Simulation summary

When CrRuTe3 (C2/m, No. 12) is calculated with r2SCAN+rVV10, the ΔH_f is -0.29 eV per atom. When SrGa4Bi2Sb2 (P-3m1, No. 164) (start: HSE06) is calculated with G₀W₀@HSE06 with spin-orbit coupling, the G0W0 class margin is 0.02 eV, the E_inv (G0W0, negative for inverted bands) is -0.56 eV and the persistent inversion energy in the single-shot GW approximation is 0.00 eV. We ran r2SCAN+U on orthorhombic YCrO3 and found that its V/N is 10.9 Å3/atom. When Y4MgFe (F-43m, No. 216) is calculated with r²SCAN, the maximum on-site magnetic moment is 2.52 μB, the J_s is 0.00 T, the absolute value of the spin polarization at E_F is 0.00 % and the energy of the lowest non-ferromagnetic order relative to the ferromagnetic state is -19 meV per magnetic atom. When the Mg2ZrB4O10 (0 1 0) surface (Pc, No. 7) is calculated with r²SCAN, the surface energy is 1.31 J m-2. When Re3C (P6_3/mmc, No. 194) is calculated with r²SCAN, the V/N is 12.4 Å3/atom. When Ag2SiO3 (P2_12_12_1, No. 19) is calculated with HSE06 under pressure (with r2SCAN's cells and pressures), the dE_g/d ln V of the lowest direct gap (HSE06) is 0.11 eV. When H4Si5C2O8 (I-4, No. 82) is calculated with r2SCAN+rVV10, the ΔH_f is -1.97 eV per atom.